Q: What does rVV10 give for rhombohedral CoFe6 [R-3m, No. 166] (at 1.5 GPa)?
A: The magnetic moment is 2.24 μB/atom.

Task: estimate the PBEsol result for InSn [P-6m2].
Answer: volume 26.1 Å³/atom

Q: What does HSE06 give for SrHfSn2O6 [F-43m] (remark: doubtful)?
A: The hole mass (harmonic mean over directions) is 0.956 m_e.

Q: What does PET-MAD-S 1.6 (machine-learned potential) give for hexagonal AlRuZr4C2 [P-6m2, No. 187]?
A: The bulk modulus is 139 GPa.

Q: What does PBEsol+DMFT give for tetragonal RhIr3La2Ge4 [P-4m2, No. 115]?
A: The largest lasting moment of a d shell in the paramagnet is 0.040 μB, the largest instantaneous moment of a d shell is 1.192 μB and the mass enhancement of the quasiparticles is 1.011.

Task: estimate the r2SCAN result for tetragonal strontium metatantalate [P4/mmm, No. 123] (+2% biaxial strain in the (001) plane, other dimensions held).
Answer: median energy of the optical transitions 6.687 eV, energy relative to the unstrained cell 16.36 meV/atom and mean in-plane stress, positive in tension 9.447 GPa

Task: estimate the r2SCAN+rVV10 result for cubic GaMn2Re [Fm-3m, No. 225].
Answer: volume 12.1 Å³/atom

Task: estimate the rev-vdW-DF2 result for trigonal MoVSnS6 [P3m1, No. 156] (at 4 GPa).
Answer: density of states within about 0.2 eV of the Fermi level 0.318 states/eV per atom, spin polarisation near the Fermi level 16.88 % and largest spin moment on one atom 0.926 μB

Q: What does rVV10 give for trigonal SnTi2HfS8 [P3m1, No. 156] (at 2 GPa)?
A: The volume is 20.7 Å³/atom.

Task: estimate the HSE06 result for Cd2GaBiO6 [R3].
Answer: electron effective mass 0.18 m_e

Task: estimate the r2SCAN result for Pt2NiSi [Fmmm].
Answer: volume 13.3 Å³/atom

Q: What does PBEsol+D3(BJ) give for chalcopyrite magnesium silicon diphosphide (+1% uniaxial strain along [100])?
A: The calculated smallest direct gap is 0.973 eV.
In experiments on unstrained MgSiP2 (chalcopyrite, I-42d), the band gap is 2.03 eV (298 K, pseudodirect, E perpendicular to c, photoconductivity).